r2SCAN predicts that CaNiAs [P-6m2] has a density of 4.98 g/cm³, an energy above competing phases of -14 meV/atom, a cohesive energy of 4.11 eV/atom and a states at Fermi level of 0.56 per eV per atom.
r2SCAN gives Lu2InGa3O9 [P6_3cm] a hole mass in the heaviest direction of 5.56 mₑ, a holes' distance to the next band at their edge of 0.09 eV, an electrons' least distance to the next band, among the states near their edge of 1.43 eV, a holes' least distance to the next band, among the states near their edge of 0.00 eV, a distance from the electrons' edge to the other spin's of 0.00 eV and a distance from the holes' edge to the other spin's of 0.00 eV.
r2SCAN predicts that Li8SnO6 [R-3] has a mean electron effective mass of 0.64 electron masses.
PBEsol predicts that scheelite-type BiAsO4 has a mean energy of the longitudinal polar phonons of 49 meV.
an independent-particle absorption spectrum (r2SCAN, shifted to HSE06's gap) predicts that LuSBr [Pmmn] has a birefringence at 589 nm of 0.143, a refractive index at 589 nm of 2.15 and a theoretical height of the onset of absorption above the band gap of 0.61 eV.
isotropic Eliashberg theory in PBEsol predicts that RaAuH2 [P4/mbm] has a superconducting temperature by isotropic Eliashberg theory of 3.0 K.
rev-vdW-DF2 predicts that CaPb2Br6 [P312] has a theoretical band gap of 2.99 eV.
r2SCAN, from the optical spectrum gives SrSnP [P4/nmm] a plasma energy of the free electrons of 4.11 eV.
r2SCAN predicts that Na2ZnSnS4 [I-4] has a density of 3.03 g/cm³, an energy above competing phases of 28 meV/atom and a cohesive energy of 3.33 eV/atom.
PBEsol predicts that Na2Ca(CO3)2 [P1] has a static dielectric constant of 8.9.
r2SCAN gives SnS2 [P6_3/mmc] (temperature: 600, doping: 20) a ratio of the best axis's power factor to that of a mix of grains, with electrons of 1.40.
DD-r2SCANH with spin-orbit coupling predicts that SrO2 [I4/mmm] has a theoretical band gap of 6.41 eV.
r2SCAN gives AgSCN [P6_3mc] a net magnetic moment of 0.00 μB per atom.
PBE, from the Fermi surface predicts that ReAlSi [P4/mmm] has a mean plasma frequency of 1.83 eV.
rev-vdW-DF2 gives PbGe2Br3Cl3 [P3] a net magnetic moment of 0.00 μB per atom.
DD-r2SCANH with spin-orbit coupling gives RbNbO3 [R3m] a theoretical band gap of 4.72 eV.
r2SCAN+D4 predicts that LiH [Fm-3m] has a net magnetic moment of 0.00 μB per atom.
r2SCAN predicts that Sc2AlB6 [P6/mmm] has a density of 3.55 g/cm³, an energy above competing phases of 71 meV/atom, a cohesive energy of 6.04 eV/atom and a states at Fermi level of 0.23 per eV per atom.
r2SCAN predicts that MgAl2 [I4_1/amd] has a share of sunlight that a flat surface absorbs of 13 %, a plasmonic quality −ε1/ε2 at 633 nm of 1.43, a reflectance at 633 nm of 85 % and a transmittance of daylight through a film 10 nm thick of 10 %.
r2SCAN predicts that Li2AgAl [Fm-3m] has a spin polarisation of the current, negative for the minority spin of 0.0 %, a lowest plasma frequency of any direction of 8.09 eV, a highest plasma frequency of any direction of 8.09 eV, a resistivity times mean free path of 8.8 10⁻¹⁶ Ω m², a resistivity times mean free path, along the best axis of 8.8 10⁻¹⁶ Ω m² and a resistivity times mean free path, along the worst axis of 8.8 10⁻¹⁶ Ω m².
isotropic Eliashberg theory in PBEsol predicts that Hf2PS [P-6m2] has a superconducting temperature by isotropic Eliashberg theory of 0.9 K.
HSE06 gives Sn2O3 [P2_1/c] a theoretical least direct gap of 2.61 eV.
HSE06 predicts that PdAu2O4 [I4_1/a] has a theoretical band gap of 1.16 eV.
the Bethe-Salpeter equation (on r2SCAN's bands) gives Sc3RhO6 [R3] a binding energy of the lowest singlet exciton by the Bethe-Salpeter equation of 1.447 eV, a separation of the first bright exciton from the lowest singlet of 1164 meV, a total oscillator strength of the first bright exciton of 0.11 per nm³, a best-polarised oscillator strength of the first bright exciton of 0.2 per nm³ and a height of the lowest singlet exciton above the lowest triplet of 455.8 meV.